Simulation summary

r²SCAN predicts that cubic ZrCu3S4 (No. 215) has a bulk modulus K of 33 GPa.
MACE-MPA-0 (machine-learned potential) predicts that LuScTa2O8 (P2) has a bulk modulus K of 159 GPa.
vdW-DF3-opt1 predicts that rhombohedral COSe (No. 160) has a bulk modulus K of 8 GPa.
MACE-MPA-0 (machine-learned potential) gives monoclinic HfZrCo2B6 (No. 12) a bulk modulus K of 267 GPa.
HSE predicts that tetragonal SrNi2SiGe (No. 107) has a bulk modulus K of 64 GPa.
PET-OMat-S (machine-learned potential) predicts that Co2CuAl4 (I4/mmm) has a bulk modulus K of 106 GPa.
GGA-PBEsol predicts that hexagonal Sc2PBi (No. 194) has a bulk modulus K of 82 GPa.
PET-OMAD-S (machine-learned potential) predicts that rhombohedral Cu2Zn3Ga3 (No. 155) has a bulk modulus K of 90 GPa.
PET-OMat-S (machine-learned potential) gives BaEu4Y4 (I4/mmm) a bulk modulus K of 20 GPa.
r²SCAN predicts that trigonal HfMoNb (No. 156) has a bulk modulus K of 170 GPa.
MACE-MPA-0 (machine-learned potential) gives orthorhombic NiPtSe2 (No. 58) (remark: doubtful: it relaxed to a cell whose proportions differ from the given one's by over 8%) a bulk modulus K of 69 GPa.
r²SCAN predicts that monoclinic La4NbAs2Te (No. 10) (cell parameters taken from La4SbAs2Te) has a bulk modulus K of 49 GPa.
SevenNet-0 (machine-learned potential) predicts that orthorhombic NdCN2F (No. 63) has a bulk modulus K of 80 GPa.
PET-OMat-S (machine-learned potential) gives trigonal CuCo3Au3In3 (No. 156) a bulk modulus K of 99 GPa.
r²SCAN gives SrCd2As2 (P-3m1) a bulk modulus K of 53 GPa.
HSE gives rhombohedral BaSrSbCl (No. 160) a bulk modulus K of 22 GPa.